{"formula": "MgVBr6", "sg": "R-3", "xc": "HSEsol", "net magnetic moment [μB/atom]": 0.12}
{"formula": "Si3Ge6C", "sg": "R3m", "case": "-1% uniaxial strain along [0001]", "xc": "r²SCAN", "volume [Å³/atom]": 19.7}
{"formula": "silicon carbide", "sg": "P-3m1", "xc": "HSE06", "remark": "doubtful", "computed band gap [eV]": 2.08, "observed": "SiC (hexagonal, P63mc): band gap = 2.86 eV (single crystal, 300 K, indirect, optical absorption)"}
{"formula": "Pt5S5O3", "sg": "Cm", "xc": "r²SCAN", "volume [Å³/atom]": 17.7}